Calculated properties

| Formula | Symmetry | Case | Method | Remark | Result |
|---|---|---|---|---|---|
| InZrLu₂ | P4/mmm | on the lattice of Sc2ZrIn | HSE06 | doubtful | mean magnitude of the group velocity on the Fermi surface 4.710 10⁵ m/s |
| InNb₃ | Cmmm | - | PBEsol | doubtful | mean magnitude of the group velocity on the Fermi surface 4.320 10⁵ m/s |
| GaAgZn₂ | P4/mmm | - | HSE06 | doubtful | mean magnitude of the group velocity on the Fermi surface 11.07 10⁵ m/s |
| CoRuSc₂ | Fm3̄m | - | SOGGA11 | - | mean magnitude of the group velocity on the Fermi surface 4.667 10⁵ m/s; direction-averaged ωp 5.677 eV; directionally averaged resistivity–mean free path product 9.134 10⁻¹⁶ Ω m² |
| InIr₃ | Pm3̄m | - | r²SCAN | doubtful | mean magnitude of the group velocity on the Fermi surface 3.354 10⁵ m/s |
| Zn₂NbTa | P4/mmm | - | r²SCAN | doubtful | mean magnitude of the group velocity on the Fermi surface 6.218 10⁵ m/s |
| RuTaWV | F4̄3m | - | OFR2 | doubtful | mean magnitude of the group velocity on the Fermi surface 3.026 10⁵ m/s |
| HfGe | Cmcm | - | MS2 | doubtful | mean magnitude of the group velocity on the Fermi surface 4.862 10⁵ m/s |